First-principles data

[PBEsol] Ni8Zn in I4/mmm, uniaxial [110] strain of +2%: mean transverse strain = -0.720 %
[r2SCAN] YCo2NiGa4 in R-3m, -1.5% uniaxial strain along [0001]: mean transverse strain = 0.291 %
[r2SCAN] CoPtSi in P4/nmm, uniaxial [001] strain of -1.5%: mean transverse strain = 0.600 %
[HSE06] Sr2RuFeO6 in C2/m, uniaxial [100] strain of -0.5%: mean transverse strain = 0.132 %
[HSE06] C40 MoSi2, uniaxial [0001] strain of +3%: mean transverse strain = -0.728 %
[PBEsol] Co3CuAl3 in R3m, uniaxial [0001] strain of +3% (remark: doubtful): mean transverse strain = -0.640 %
[r2SCAN] Pb3Sn3S4Se2 in P3m1, uniaxial [11-20] strain of -3% (remark: doubtful: the cells may differ in a second way, such as a distortion that only some of them made, so their differences needn't come from the stated change): mean transverse strain = 1.608 %
[r2SCAN] Nb3Al2Mo4 in P-3m1, -3% uniaxial strain along [1-100]: mean transverse strain = 1.073 %
[HSE06] In4Ga3AlAs8 in P-4m2, uniaxial [110] strain of +3%: mean transverse strain = -0.987 %
[r2SCAN] HgMg2S2Te in P3m1, uniaxial [0001] strain of -0.5%: mean transverse strain = 0.148 %
[r2SCAN] Nb3MoRu2 in P4/mmm, +0.75% uniaxial strain along [001]: mean transverse strain = -0.221 %
[r2SCAN] Ga3Al3N4P2 in P3m1, uniaxial [11-20] strain of -4.5%: mean transverse strain = 1.078 %
[r2SCAN] Mg4SnSiO8 in P3m1, uniaxial [1-100] strain of +2%: mean transverse strain = -0.628 %
[r2SCAN] Ag8Li in P-3m1, -0.75% uniaxial strain along [0001]: mean transverse strain = 0.195 %
[HSE06+D3] Sn3Zr2SSe9 in P3m1, uniaxial [11-20] strain of +3%: mean transverse strain = -0.713 %
[HSE06] NaInO2 in R-3m, uniaxial [1-100] strain of -1.6%: mean transverse strain = 0.401 %